| Formula | Space group | Case | Method | Ionization energy [eV] |
|---|---|---|---|---|
| Ag<sub>2</sub>ZnSiTe<sub>4</sub> | I-42m | (102) surface | r²SCAN+rVV10 | 5.30 |